First-principles data

DFT (PBEsol) gives the (110) TiRuCoGe surface (F4̄3m, #216) (8.4 Å thick) a work function of 4.44 eV.

DFT (r2SCAN) gives Rb₂NiBr₅ (I4mm, #107) a lattice constant a of 7.532 Å and a lattice constant c of 9.706 Å.

mBEEF predicts that the (110) Sc₂HfIn surface (P4/mmm, #123) (6.9 Å thick) (remark: doubtful: it includes the strain energy of another functional's geometry) has a surface energy of 1.24 J/m².

DFT (r2SCAN) predicts that the (110) KAg₃Te₂ surface (C2/m, #12) (4.3 Å thick) has a theoretical band gap of 2.18 eV.

DFT (PBEsol) gives Ga substituting for Sb in Ti3Sb (Pm-3n) (25% Ga) a density of states within about 0.4 eV of the Fermi level of 1.485 states/eV per atom.

DFT (PBEsol) predicts that Cu2CoIrS4 (Pm) has a volume of 16.8 Å³ per atom.

r2SCAN+SOC gives Zr₃In₂Al (P4/mmm, #123) a density of states within about 0.4 eV of the Fermi level of 0.644 states/eV per atom.

DFT (PBEsol) gives YPt₅Al₂ (Fmmm, #69) a volume of 15.5 Å³ per atom.

DFT (r2SCAN) gives Ag₃RhPt₅ (Fmm2, #42) a bulk modulus of 196 GPa.

DFT (PBEsol) predicts that neutral V_Zn (next to 5 Ag, 2 La and 5 Zn) in LaAg₅Zn₇ (C2, #5) (26-atom simulation cell, with respect to the elemental phases) has a defect formation energy of 0.86 eV.

AM05 gives Re_Pb in beta-lead dioxide (1 out of 8) (remark: doubtful: it includes the strain energy of another functional's geometry) a substitution energy of -3.13 eV.

r2SCAN+SOC predicts that Sn substituting for Al in ZrRuAl (P31m) (1 in 9) has a density of states within about 0.4 eV of the Fermi level of 0.629 states/eV per atom.

r2SCAN+SOC predicts that Sc_Ta in MgTiTa (P4/nmm, #129) (1 out of 8) (remark: doubtful: it includes the strain energy of another functional's geometry) has a substitution energy of 0.63 eV.

DFT (r2SCAN) predicts that the (112̄0) SrPt₂Si surface (P6₂22, #180) (10.3 Å thick) has a mean distance to the nearest neighbour of 2.498 Å, a distance between the film's outermost nuclei of 9.513 Å and a shortest distance between two atoms of 2.257 Å.

hybrid DFT (HSE06) gives Si_Ge (next to 4 Ge and 4 Zr) in ZrAuGe₂ (P4/nmm, #129) (1 out of 16) a density of states within about 0.4 eV of the Fermi level of 0.362 states/eV per atom.

DFT (PBEsol) predicts that a neutral Ag vacancy (site 1 of 2) in LaAg4Zn8 (C2/m) (26-atom cell) has a density of states within about 0.4 eV of the Fermi level of 0.480 states/eV per atom.

DFT (LDA) predicts that the (100) SrAg₄ surface (I4/mmm, #139) (6.4 Å thick) (remark: doubtful) has a density of states within about 0.2 eV of the Fermi level of 0.379 states/eV per atom.

DFT (PBEsol) predicts that Ca2Ag (I4/mmm) has an elastic Debye temperature of 220.1 K.

hybrid DFT (HSE06) predicts that the (101̄0) MAX-phase Ti₂AlN surface (5.1 Å thick) has a work function of 4.16 eV.

HISS predicts that SrV2P4O14 (P-1) (remark: doubtful) has a theoretical widest gap near the Fermi level of 4.613 eV.

rMS-RPBEl gives neutral V_Se (next to 3 Hf) in a sheet of Hf₂TaSe₆ (supercell of 27 atoms) (remark: doubtful) a work function of 4.82 eV.

DFT (PBEsol) gives the (100) ZrTa₂C surface (Cmmm, #65) (4.8 Å thick) a surface energy of 2.40 J/m².

hybrid DFT (HSE06) predicts that ordered Ta₀.₈Nb₀.₂Mo (P4/mmm, #123) has a density of states within about 0.2 eV of the Fermi level of 0.614 states/eV per atom.

HSE12s predicts that the (010) TaNb₂Mo₃ surface (Amm2, #38) (9.6 Å thick) has a density of states within about 0.2 eV of the Fermi level of 0.783 states/eV per atom.

DFT (PBEsol) predicts that H substituting for N in CrN (I4/mmm) (1 in 16) has a density of states within about 0.4 eV of the Fermi level of 0.538 states/eV per atom, a net spin moment of the cell of 0.000 μB and a largest spin moment on one atom of 2.027 μB.

WC predicts that Se_As (site 6 of 6) in GaAlBAs₃ (Pm, #6) (1 out of 24) has a theoretical widest gap near the Fermi level of 0.648 eV and a theoretical gap between filled and empty levels of 0.000 eV.

DFT (PBEsol) gives the (100) WRh₂Cu surface (I4/mmm, #139) (7.7 Å thick) a density of states within about 0.2 eV of the Fermi level of 1.034 states/eV per atom.

DFT (r2SCAN) predicts that the (110) V₃W surface (Fm3̄m, #225) (8.5 Å thick) has a mean distance to the nearest neighbour of 2.523 Å, a distance between the film's outermost nuclei of 6.241 Å and a shortest distance between two atoms of 2.499 Å.

PBEsol+DMFT predicts that CoCu₃Al (I4mm, #107) has a largest lasting moment of a d shell in the paramagnet of 1.241 μB, a largest instantaneous moment of a d shell of 1.709 μB and a mass enhancement of the quasiparticles of 3.909.

hybrid DFT (HSE06) gives Be_Sn in A15 Mo₃Sn (1 out of 8) a substitution energy of -0.35 eV.

hybrid DFT (HSE06) gives the (110) NbW₂Mo₄ surface (Fmmm, #69) (5.1 Å thick) a work function of 4.13 eV.

r2SCAN+SOC gives the (010) RhCu₅ surface (C2/m, #12) (7.3 Å thick) a work function of 4.71 eV.